DFT results

crystal & symmetry & system & functional & remark & result \\
\hline
CaCu3O4 & Cmmm & - & r2SCAN & - & lattice parameter a 5.421 Å; b lattice parameter 10.83 Å; lattice constant c 3.271 Å \\
Rh1 Sc1 Si3 & Cmmm, no. 65 & substitutional Pt impurity at the Rh site ($\mathrm{Pt_{Rh}}$), 10% Pt & r2SCAN & - & lattice parameter a 3.949 Å; b lattice parameter 21.45 Å; lattice constant c 3.908 Å; mean dopant-site bond length (CN = 5) 2.372 Å; ΔV$_{atom}$/V$_{atom}$ 0.247 % \\
Be2 P2 Sr1 & I4/mmm, no. 139 & - & r2SCAN & - & lattice parameter a 3.675 Å; lattice constant c 12.47 Å \\
Al3 Hf12 Ti1 & P4/mmm, no. 123 & substitutional In impurity at the Al site ($\mathrm{In_{Al}}$) (site 1 of 2), 1 in 6 & r2SCAN & - & lattice parameter a 4.356 Å; lattice constant c 17.40 Å; mean dopant-site bond length (CN = 12) 3.099 Å; ΔV$_{atom}$/V$_{atom}$ 0.807 % \\
Mo1 Ru5 & P-6m2, no. 187 & substitutional W impurity at the Mo site ($\mathrm{W_{Mo}}$), 25% W & r2SCAN & doubtful: differences from other cells or methods may come from unequal k-meshes, smearings or other settings & lattice parameter a 2.722 Å; lattice constant c 25.92 Å \\
Al1 Cu2 In1 O4 & C2/m, no. 12 & - & r2SCAN & - & lattice parameter a 14.58 Å; b lattice parameter 3.051 Å; lattice constant c 10.73 Å \\
Rb5RhSeO2 & P4/mmm & - & r2SCAN & - & lattice parameter a 5.604 Å; lattice constant c 9.278 Å \\
ordered Sn$_{0.125}$Si$_{0.875}$ & P2$_{1}$/m, no. 11 & substitutional In impurity at the Sn site ($\mathrm{In_{Sn}}$), 1 in 8 & r2SCAN & - & lattice parameter a 6.879 Å; b lattice parameter 3.855 Å; lattice constant c 13.21 Å; mean dopant-site bond length (CN = 4) 2.648 Å; ΔV$_{atom}$/V$_{atom}$ -0.503 % \\